Calculated properties

Crystal  Space group  Case  Theory  Remark  Result
amorphous In-Ga-Zn oxide (In:Ga:Zn = 4:2:3)  -  O atom (bonded to 1 In and 2 Ga; 2.74 Å from the defect) at an O vacancy holding one H (charge -1; as H on metal; the missing O was bonded to 2 In and 2 Ga; nearest metals In at 1.5 Å, Zn at 1.7 Å, In at 2.3 Å, Ga at 2.8 Å and Ga at 3.7 Å)  LAK on r2SCAN geometries  such values missed their lab check; a learned potential made the glass; metals trap two of the electrons, and in HSE06 such forms are almost never as stable as charge +1  ¹⁷O quadrupole coupling C_Q (eQV_zz/h) 4.94 MHz
product complex of the gas-phase protolysis Co(tmeda)Cl2 + HI → Co(tmeda)ClI + HCl  -  quartet; tmeda: tetramethylethylenediamine  ωB97M-V//ωB97X-D3(BJ)  not checked against measurements  enthalpy relative to the separated reactants at 298 K -44.6 kJ/mol
TiN  -  diffusion of Ti-site Pt via Ti vacancies, path: the lowest for long-range travel  RPBE  not checked against measurements  minimum eigenvalue of ΔP_ij = P_ij(saddle) − ⟨P_ij(ground state)⟩, averaged over orientations, P being the elastic dipole tensor (positive for expansion) 3.7 eV; middle eigenvalue of ΔP = P_saddle − ⟨P_ground state⟩, with ⟨ ⟩ the average over orientations (positive for lattice expansion) 4.0 eV; largest eigenvalue of ΔP_ij = P_ij(saddle) − ⟨P_ij(ground state)⟩ averaged over orientations (positive for lattice expansion) 25.5 eV
AlH2⁻ + NH3⁺ ion-pair channel of gas-phase AlH2(NH3) under electron impact  -  -  PBE0-D3(BJ)//ωB97X-D3(BJ)  not checked against measurements  0 K thermochemical threshold energy 10.03 eV
monoclinic (P21/c) Hf0.5Zr0.5O2 with Tm on 18.8% of the cation sites and compensating vacancies on 4.69% of the O sites  -  stress-free, one quasi-random Hf13Zr13Tm6O61 cell  r2SCAN+rVV10  not checked against measurements  isotropic aggregate bulk modulus, (K_V + K_R)/2 178 GPa; isotropic aggregate shear modulus, (G_V + G_R)/2 86 GPa
polar orthorhombic (Pca21) HfO2 with Ti on 6.25% of the cation sites  -  (111) film at 0% biaxial strain, one quasi-random Hf30Ti2O64 cell, uniform polarization reversal with the polar and spacer layers swapping roles  r2SCAN+rVV10  -  mean anion shift relative to the cation sublattice 0.567 Å; effective charge of an anion over its travel -1.95 e
aqueous cleavage of the Ge-Ge bond of Ge(GeH3)(OH)2-GeH3 (a cluster model of germanium) by two HF  -  3 further explicit waters, etchant at 1 mol/L, its parts already together, an alternative to the lowest path found, direct path with no adduct  r2SCAN-D4/SMD//B3LYP-D4  this method missed its lab check; ωB97M-V's barriers for Ge and SiGe are far above those from measured etch rates  overall free-energy barrier ΔG‡ (25 °C, largest climb from the reactants or any earlier minimum) 137.1 kJ/mol
TiIrSi  Pnma  r2SCAN structure, axes b < a < c  HSE06 + Boltzmann transport with a constant mean free path  not checked against measurements  relative resistivity change in a transverse magnetic field (orbital effect, averaged over three axes, B times mean free path of 100 T nm) 0.83 %; relative resistivity change in a transverse magnetic field (orbital effect, averaged over three axes, B times mean free path of 1000 T nm) 33 %; orbital Δρ_∥/ρ_0 averaged over three axes at Bℓ = 100 T·nm 0.61 %; orbital Δρ_∥/ρ_0 averaged over three axes at Bℓ = 1000 T·nm 20 %
SiO2(101) (α-cristobalite, 4.9 single silanols/nm²)  -  band of the twist of CH2 bonded to two C (mixed with the wag of CH2 bonded to C and Si; one mode per cell) at the reacting site after the step O-H* + Si(nPr)(OMe)3 → O-Si(nPr)(OMe)2* + MeOH, 1.6 nm² cell  r2SCAN+rVV10  not checked against measurements; the product may have lower forms  per-cell infrared absorption intensity for light polarized normal to the surface 1.0 km/mol
HF-adsorbed Si(100) (θ = 3.4 HF/nm², clean starting surface: p(2×2), buckled dimers)  -  removal of one surface atom as SiF(g), 1.18 nm² cell  HSE06//r2SCAN+rVV10  not checked against measurements; an upper bound  ΔE_removal at the most favorable site found, with any ligands drawn from the surface 6.16 eV
alpha-Al2O3  R-3c  Hf on Al's site, charge 0, spin 1/2, about C3 symmetry, nucleus: O with 4 Al at 1.86 to 1.98 Å, 3.3 Å from the atom with the most spin, mean of 3 alike  HSE06  -  ¹⁷O principal hyperfine coupling constant (smallest in magnitude) -19.8 MHz; intermediate-magnitude principal value of the ¹⁷O hyperfine tensor -19.9 MHz; oxygen-17 hyperfine interaction tensor eigenvalue farthest from zero -25.4 MHz; core-polarization contribution to the ¹⁷O isotropic hyperfine coupling constant 0.93 MHz
gaseous TaF2⁻  -  triplet, anion of: tantalum difluoride  ωB97X-D3(BJ)  a ground state's spin is unsure  Hirshfeld partial charge on tantalum -0.35 e; charge on each fluorine atom by Hirshfeld partitioning -0.33 e; Hirshfeld spin population on the Ta atom 2.00; Hirshfeld spin population on each F atom 0.00
the aqueous cleavage of the Sn-O bond of Sn(OH)3-OSn(OH)2CH3 (a cluster model of a tin-oxo resist) by HF2⁻  -  3 further explicit waters, etchant at 1 mol/L, a path on which the metal first binds the new group  ωB97M-V/SMD//B3LYP-D4  this method missed its lab check; another path, with a much lower barrier, may be taken instead; the metal has fewer neighbors than in many solids, so may react far more easily than its film; the metal may hold too few waters; ωB97M-V's barriers on metals are below measured ones; forms with a further bridge, which can be much lower, were left out  overall free-energy barrier ΔG‡ (25 °C, largest climb from the reactants or any earlier minimum) 36.2 kJ/mol; log10 of the pseudo-first-order Eyring rate constant per bond in s⁻¹ at 25 °C and 1 mol/L etchant 6.4
gaseous SbCl  -  name: antimony monochloride  ωB97M-V//ωB97X-D3(BJ)  -  energy of the optimised cation relative to the vertically ionised molecule -0.08 eV; energy change of the anion on relaxation from the neutral geometry -0.12 eV
missing oxygen atom in the amorphous InGaZnO4 network  -  168-atom sample no. 5  DD-PBE0 + transition-state theory with r2SCAN prefactors  a learned potential made the glass; not checked against measurements; corrected for the glass's own relaxation  activation energy for defect diffusion (charge +2, 100–400 °C) 1.19 eV; base-10 logarithm of the diffusivity prefactor D_0 in cm²/s in the +2 charge state, 100–400 °C -1.6
clean molybdenum (110) surface  -  reaction Mo(NMe2)4 → Mo(NMe2)3* + NMe2* (Mo(NMe2)4 = tetrakis(dimethylamido)molybdenum) at a full inhibitor layer of aniline (bound by aniline → C6H6N* + ½ H2; 2.6 per nm²), 1.54 nm² cell, gas at 10 Pa  transition-state theory on rev-vdW-DF2//r2SCAN+rVV10  not checked against measurements; a structure isn't fully relaxed; from a constrained structure, not a true saddle; the final products' energy is unknown; with estimated vibrations  lg(r_net / s⁻¹) per site, competing pathways excluded, T = 150 °C -48.2; lg(r_net / s⁻¹) per site, competing pathways excluded, T = 250 °C -40.1; lg(r_net / s⁻¹) per site, competing pathways excluded, T = 350 °C -34.5
gas-phase ion-pair formation e⁻ + RhMeCl → RhMe⁺ + Cl⁻ + e⁻  -  -  ωB97M-V//ωB97X-D3(BJ)  not checked against measurements  0 K thermochemical threshold energy 7.44 eV
hydroxyl-terminated MgO(111) slab (13.1 bridging OH/nm²) that has adsorbed 4.4 HF/nm²  -  0.92 nm² cell  HSE06//r2SCAN+rVV10  a rebuilt layer, which a real surface needn't reach  change in vacuum level on surface modification, aligned to the potential in the slab interior 2.56 eV
outward diffusion of C at the Co/Si-terminated CoSi2(110) surface  -  1.2 C atoms/nm², from its most stable site 2.15 to 4.3 Å deep to that up to 2.15 Å deep  r2SCAN+rVV10 + harmonic transition-state theory on rescaled rev-vdW-DF2 geometries and vibrations  not checked against measurements; metastable, as a structure with a displaced host atom lies lower; a lower route may have been missed; a lower minimum on the inner side makes the barrier from there higher  log₁₀ rate constant (s⁻¹) at 200 °C 7.4; log₁₀ rate constant (s⁻¹) at 300 °C 8.4; log₁₀ rate constant (s⁻¹) at 400 °C 9.2
non-crystalline In–Ga–Zn oxide with [In]:[Ga]:[Zn] = 4:1:1  -  O atom (bonded to 3 In and 1 Zn; 2.51 Å from the defect) at an O vacancy holding two H (charge +2; as one H on metal and a hydroxyl; the missing O was bonded to 3 In and 1 Zn; nearest metals Zn at 1.9 Å, In at 2.1 Å, In at 2.2 Å, In at 2.4 Å and In at 3.6 Å)  r2SCAN  not checked against measurements; a learned potential made the glass; without the cell's charged background, about 0.2 eV higher per unit of positive charge; with the core hole its sign may differ  initial-state ΔBE(O 1s) vs. the O mean in the defect-free film 0.61 eV; initial-state oxygen 1s core-electron binding energy minus that of the same atom without the defect 0.43 eV
am-Ga2O3  -  Ga atom (with a share of the trapped electrons; neighbours O at 1.86, 1.94, 1.94 and 2.12 Å; nearest metal Ga at 2.54 Å; 1.7 Å from the defect) at an O vacancy (charge 0; the missing O was bonded to 3 Ga; nearest metals Ga at 1.5 Å, Ga at 1.7 Å, Ga at 2.0 Å, Ga at 2.8 Å and Ga at 3.1 Å)  r2SCAN  not checked against measurements; a learned potential made the glass; with the core hole its sign may differ  initial-state ΔBE(Ga 1s) vs. the Ga mean in the defect-free film 0.37 eV; initial-state gallium 1s core-electron binding energy minus that of the same atom without the defect 0.28 eV
CH adsorbate layer on the Si termination of hexagonal MoSi2(10-11)  -  1.07 nm² cell  rev-vdW-DF2  the surface itself rearranges  surface work function at 13.1 adsorbates/nm² 3.71 eV; adsorbate Bader charge, averaged over the adlayer, at 13.1 adsorbates/nm² -1.79 e
the reaction Ni(PF3)4* → Ni(PF3)3* + PF3* on Ni/Si-terminated NiSi(111)  -  -  r2SCAN+rVV10//rev-vdW-DF2  this method puts whole depositions too far uphill  reaction energy E_rxn, non-interacting separate adsorbates -1.38 eV
non-crystalline In–Ga–Zn oxide with [In]:[Ga]:[Zn] = 1:3:6  -  Ga atom (bonded to 5 O at 1.84 to 2.34 Å), defect-free, quenched sample 1  r2SCAN  such values missed their lab check; a learned potential made the glass; the sign means little, as η is near 1  ⁷¹Ga quadrupolar coupling constant C_Q 20.7 MHz; EFG tensor asymmetry 1